{"formula": "Li2 Pt1", "sg": "P6/mmm, No. 191", "case": "r2SCAN-optimized geometry", "xc": "r²SCAN+SOC + Boltzmann transport with a constant relaxation time", "remark": "the same calculation in r2SCAN missed its lab check on Hall coefficients for a constant mean free path; the lattice has imaginary phonons at 295 K in one or more functionals; a component's sign depends on the scattering that is assumed; so anisotropic that a polycrystal's value can lie far from the mean", "ordinary weak-field Hall coefficient at 295 K (negative if electron-like) (field along a) [×10⁻¹⁰ m³/C]": -1.23, "ordinary weak-field Hall coefficient at 295 K (negative if electron-like) (field along c) [×10⁻¹⁰ m³/C]": 1.52, "ordinary weak-field Hall coefficient at 295 K (negative if electron-like) (averaged over directions) [×10⁻¹⁰ m³/C]": -0.313}
{"formula": "L10 PtZn", "xc": "PBEsol + Boltzmann transport with electron-phonon scattering", "remark": "the same calculation in r2SCAN missed its lab check on Hall coefficients for a constant mean free path", "ordinary weak-field Hall coefficient at 295 K (negative if electron-like) (field along a) [×10⁻¹⁰ m³/C]": 0.028, "ordinary weak-field Hall coefficient at 295 K (negative if electron-like) (field along c) [×10⁻¹⁰ m³/C]": 2.08, "ordinary weak-field Hall coefficient at 295 K (negative if electron-like) (averaged over directions) [×10⁻¹⁰ m³/C]": 0.710, "phonon-limited Hall mobility at 295 K (from the means over directions) [cm²/(V s)]": 24}
{"formula": "Mg1 P1 Pd5", "sg": "P4/mmm, No. 123", "case": "r2SCAN-optimized geometry", "xc": "PBEsol + Boltzmann transport with a constant relaxation time", "remark": "the same calculation in r2SCAN missed its lab check on Hall coefficients for a constant mean free path; the mean Hall coefficient's sign depends on the scattering that is assumed", "ordinary weak-field Hall coefficient at 295 K (negative if electron-like) (field along a) [×10⁻¹⁰ m³/C]": 0.820, "ordinary weak-field Hall coefficient at 295 K (negative if electron-like) (field along c) [×10⁻¹⁰ m³/C]": -4.06, "ordinary weak-field Hall coefficient at 295 K (negative if electron-like) (averaged over directions) [×10⁻¹⁰ m³/C]": -0.806}
{"formula": "Ga3 Pt5", "sg": "Cmmm, No. 65", "case": "DFT-r2SCAN optimised structure, c0 < a0 < b0", "xc": "r²SCAN+SOC + Boltzmann transport with a constant mean free path", "remark": "the same calculation in r2SCAN missed its lab check; the lattice has imaginary phonons at 295 K in one or more functionals; so anisotropic that a polycrystal's value can lie far from the mean", "ordinary weak-field Hall coefficient at 295 K (negative if electron-like) (field along a) [×10⁻¹⁰ m³/C]": -3.79, "ordinary weak-field Hall coefficient at 295 K (negative if electron-like) (field along b) [×10⁻¹⁰ m³/C]": -2.86, "ordinary weak-field Hall coefficient at 295 K (negative if electron-like) (field along c) [×10⁻¹⁰ m³/C]": -1.98, "ordinary weak-field Hall coefficient at 295 K (negative if electron-like) (averaged over directions) [×10⁻¹⁰ m³/C]": -2.88}